Simulation summary

indium gallium oxide (amorphous, 1 In per 5 Ga), O atom (bonded to 3 Ga; 2.83 Å from the defect) at interstitial H (charge -1; as H on metal; nearest metals Ga at 1.5 Å, In at 2.3 Å, Ga at 2.3 Å, Ga at 3.5 Å and Ga at 3.5 Å) | r2SCAN (remark: not checked against measurements; a learned potential made the glass; usually not the lowest form at this charge; includes a lasting rearrangement of the glass; without the cell's charged background, about 0.2 eV higher per unit of positive charge; with the core hole its sign may differ) | initial-state chemical shift of the O 1s binding energy from its mean in the defect-free film: 0.01 eV | change in the atom's initial-state O 1s binding energy on introducing the defect: -0.08 eV
amorphous In-Ga-Zn-O (In:Ga:Zn = 2:3:1), O atom (bonded to 2 In and 2 Ga; 3.72 Å from the defect) at an O vacancy (charge 0; the missing O was bonded to 1 In and 2 Ga; nearest metals Ga at 1.6 Å, Ga at 1.6 Å, In at 2.3 Å, Ga at 3.5 Å and Ga at 3.8 Å) | r2SCAN (remark: not checked against measurements; a learned potential made the glass; with the core hole its sign may differ) | initial-state chemical shift of the O 1s binding energy from its mean in the defect-free film: 0.62 eV | change in the atom's initial-state O 1s binding energy on introducing the defect: 0.17 eV
amorphous In-Zn oxide (In:Zn = 2:1), O atom (bonded to 2 In and 2 Zn; 2.96 Å from the defect) at interstitial H (charge -1; as a hydroxyl; nearest metals Zn at 2.4 Å, Zn at 2.6 Å, In at 2.7 Å, In at 2.8 Å and In at 2.8 Å) | r2SCAN (remark: not checked against measurements; a learned potential made the glass; it may ionize in a larger cell; metals trap two of the electrons, and in HSE06 such forms are almost never as stable as charge +1; without the cell's charged background, about 0.2 eV higher per unit of positive charge; with the core hole its sign may differ) | initial-state chemical shift of the O 1s binding energy from its mean in the defect-free film: 0.12 eV | change in the atom's initial-state O 1s binding energy on introducing the defect: 0.10 eV
amorphous Ga-Zn oxide (Ga:Zn = 2:1), O atom (bonded to 2 Ga and 1 Zn; 2.66 Å from the defect) at interstitial H (charge +1; as a hydroxyl; nearest metals Zn at 2.4 Å, Ga at 2.5 Å, Ga at 2.8 Å, Ga at 2.8 Å and Ga at 2.9 Å) | r2SCAN (remark: not checked against measurements; a learned potential made the glass; includes a lasting rearrangement of the glass; without the cell's charged background, about 0.2 eV higher per unit of positive charge; with the core hole its sign may differ) | initial-state chemical shift of the O 1s binding energy from its mean in the defect-free film: -0.07 eV | change in the atom's initial-state O 1s binding energy on introducing the defect: -0.07 eV
amorphous Ga-Zn oxide (Ga:Zn = 1:2), O atom (bonded to 1 Ga and 2 Zn; 2.94 Å from the defect) at interstitial H (charge -1; as H on metal; nearest metals Zn at 1.7 Å, Ga at 1.7 Å, Ga at 2.7 Å, Zn at 2.8 Å and Zn at 3.1 Å) | r2SCAN (remark: not checked against measurements; a learned potential made the glass; usually not the lowest form at this charge; without the cell's charged background, about 0.2 eV higher per unit of positive charge; with the core hole its sign may differ) | initial-state chemical shift of the O 1s binding energy from its mean in the defect-free film: -0.02 eV | change in the atom's initial-state O 1s binding energy on introducing the defect: 0.05 eV
indium gallium oxide (amorphous, 1 In per 1 Ga), O atom (bonded to 4 In; to 5 In without the defect; 3.68 Å from the defect) at an O vacancy holding one H (charge -1; as H on metal; the missing O was bonded to 3 In and 1 Ga; nearest metals Ga at 1.9 Å, In at 2.4 Å, In at 2.6 Å, In at 2.7 Å and In at 3.1 Å) | r2SCAN (remark: not checked against measurements; a learned potential made the glass; it may ionize in a larger cell; metals trap two of the electrons, and in HSE06 such forms are almost never as stable as charge +1; includes a lasting rearrangement of the glass; without the cell's charged background, about 0.2 eV higher per unit of positive charge; with the core hole its sign may differ) | initial-state chemical shift of the O 1s binding energy from its mean in the defect-free film: 0.24 eV | change in the atom's initial-state O 1s binding energy on introducing the defect: 0.04 eV
gallium zinc oxide (amorphous, 1 Ga per 1 Zn), O atom (bonded to 1 Ga and 2 Zn; 2.98 Å from the defect) at an O vacancy with one H 2.2 Å away (charge -1; as H on metal; the missing O was bonded to 1 Ga and 3 Zn; the metals nearest to the vacant site are Zn at 1.5 Å, Zn at 1.9 Å, Zn at 2.1 Å, Ga at 2.3 Å and Ga at 3.4 Å) | r2SCAN (remark: not checked against measurements; a learned potential made the glass; the structure isn't a minimum in HSE06; metals trap two of the electrons; without the cell's charged background, about 0.2 eV higher per unit of positive charge; with the core hole its sign may differ) | initial-state chemical shift of the O 1s binding energy from its mean in the defect-free film: -0.50 eV | change in the atom's initial-state O 1s binding energy on introducing the defect: -0.55 eV
low-density a-InGaZnO₄ (ρ = 5.24 g/cm³), O atom (bonded to 1 In and 2 Ga; 3.08 Å from the defect) at an O vacancy with one H 2.6 Å away (charge -1; as H on metal; the missing O was bonded to 2 In and 2 Zn; the metals nearest to the vacant site are In at 1.6 Å, In at 2.0 Å, Zn at 2.2 Å, Zn at 2.3 Å and Ga at 3.4 Å) | r2SCAN (remark: not checked against measurements; a learned potential made the glass; metals trap two of the electrons, and in HSE06 such forms are almost never as stable as charge +1; without the cell's charged background, about 0.2 eV higher per unit of positive charge; with the core hole its sign may differ) | initial-state chemical shift of the O 1s binding energy from its mean in the defect-free film: -0.15 eV | change in the atom's initial-state O 1s binding energy on introducing the defect: -0.17 eV
amorphous In-Ga-Zn-O (In:Ga:Zn = 2:1:1), O atom (bonded to 3 In and 1 Ga; 3.41 Å from the defect) at an O vacancy with one H 3.4 Å away (charge -1; as H on metal; the missing O was bonded to 3 In and 1 Zn; the metals nearest to the vacant site are Ga at 1.6 Å, In at 1.7 Å, In at 2.4 Å, Zn at 3.0 Å and In at 3.6 Å) | r2SCAN (remark: not checked against measurements; a learned potential made the glass; metals trap two of the electrons, and in HSE06 such forms are almost never as stable as charge +1; without the cell's charged background, about 0.2 eV higher per unit of positive charge; with the core hole its sign may differ) | initial-state chemical shift of the O 1s binding energy from its mean in the defect-free film: -0.14 eV | change in the atom's initial-state O 1s binding energy on introducing the defect: 0.07 eV
amorphous In-Ga oxide (In:Ga = 2:1), O atom (bonded to 2 In and 2 Ga; 3.36 Å from the defect) at an O vacancy holding two H (charge +2; as one H on metal and a hydroxyl; the missing O was bonded to 2 In and 2 Ga; nearest metals Ga at 1.9 Å, In at 2.2 Å, In at 2.3 Å, Ga at 3.3 Å and Ga at 3.5 Å) | r2SCAN (remark: not checked against measurements; a learned potential made the glass; without the cell's charged background, about 0.2 eV higher per unit of positive charge; with the core hole its sign may differ) | initial-state chemical shift of the O 1s binding energy from its mean in the defect-free film: 0.37 eV | change in the atom's initial-state O 1s binding energy on introducing the defect: 0.15 eV
am-In₂O₃, O atom (bonded to 3 In; to 4 In without the defect; 3.25 Å from the defect) at interstitial H (charge +1; as a hydroxyl; nearest metals In at 2.5 Å, In at 2.6 Å, In at 2.7 Å, In at 2.8 Å and In at 3.0 Å) | r2SCAN (remark: not checked against measurements; a learned potential made the glass; without the cell's charged background, about 0.2 eV higher per unit of positive charge; with the core hole its sign may differ) | initial-state chemical shift of the O 1s binding energy from its mean in the defect-free film: -0.10 eV | change in the atom's initial-state O 1s binding energy on introducing the defect: -0.11 eV
gallium zinc oxide (amorphous, 1 Ga per 5 Zn), O atom (bonded to 2 Ga and 2 Zn; to 2 Ga and 1 Zn without the defect; 2.25 Å from the defect) at an O vacancy holding two H (charge 0; as two H on metals; the missing O was bonded to 1 Ga and 3 Zn; nearest metals Zn at 1.6 Å, Ga at 2.0 Å, Zn at 2.2 Å, Zn at 2.3 Å and Ga at 3.3 Å) | r2SCAN (remark: not checked against measurements; a learned potential made the glass; with the core hole its sign may differ) | initial-state chemical shift of the O 1s binding energy from its mean in the defect-free film: 0.21 eV | change in the atom's initial-state O 1s binding energy on introducing the defect: 0.30 eV
amorphous In-Ga-Zn-O (In:Ga:Zn = 2:1:3), O atom (bonded to 2 In and 1 Zn; 3.20 Å from the defect) at interstitial H (charge +1; as a hydroxyl; nearest metals Zn at 2.2 Å, Zn at 2.4 Å, Zn at 2.4 Å, Zn at 2.5 Å and Zn at 3.2 Å) | r2SCAN (remark: not checked against measurements; a learned potential made the glass; includes a lasting rearrangement of the glass; without the cell's charged background, about 0.2 eV higher per unit of positive charge; with the core hole its sign may differ) | initial-state chemical shift of the O 1s binding energy from its mean in the defect-free film: -0.07 eV | change in the atom's initial-state O 1s binding energy on introducing the defect: 0.09 eV
amorphous In-Ga-Zn oxide (In:Ga:Zn = 1:2:1), O atom (bonded to 1 In, 1 Ga and 1 Zn; 3.90 Å from the defect) at interstitial H (charge +1; as a hydroxyl; nearest metals Ga at 2.4 Å, Ga at 2.5 Å, In at 2.6 Å, Ga at 2.7 Å and In at 3.0 Å) | r2SCAN (remark: not checked against measurements; a learned potential made the glass; without the cell's charged background, about 0.2 eV higher per unit of positive charge; with the core hole its sign may differ) | initial-state chemical shift of the O 1s binding energy from its mean in the defect-free film: -0.15 eV | change in the atom's initial-state O 1s binding energy on introducing the defect: 0.03 eV
amorphous In-Ga-Zn-O (In:Ga:Zn = 3:2:1), O atom (bonded to 2 In, 1 Ga and 1 Zn; 2.65 Å from the defect) at interstitial H (charge -1; as H on metal; nearest metals In at 1.9 Å, In at 2.2 Å, In at 2.7 Å, In at 2.8 Å and Ga at 2.9 Å) | r2SCAN (remark: not checked against measurements; a learned potential made the glass; usually not the lowest form at this charge; without the cell's charged background, about 0.2 eV higher per unit of positive charge; with the core hole its sign may differ) | initial-state chemical shift of the O 1s binding energy from its mean in the defect-free film: 0.04 eV | change in the atom's initial-state O 1s binding energy on introducing the defect: 0.08 eV
amorphous In-Ga oxide (In:Ga = 1:2), O atom (bonded to 1 In and 2 Ga; 2.25 Å from the defect) at interstitial H (charge +1; as a hydroxyl; nearest metals Ga at 2.4 Å, Ga at 2.5 Å, In at 3.0 Å, Ga at 3.2 Å and Ga at 3.3 Å) | r2SCAN (remark: not checked against measurements; a learned potential made the glass; includes a lasting rearrangement of the glass; without the cell's charged background, about 0.2 eV higher per unit of positive charge; with the core hole its sign may differ) | initial-state chemical shift of the O 1s binding energy from its mean in the defect-free film: 0.02 eV | change in the atom's initial-state O 1s binding energy on introducing the defect: 0.27 eV